Simulation summary

Within HSE, the (100) surface of CsRbH2Cl4 (I422) (7.2 Å film) is found to have an electron affinity of 1.41 eV.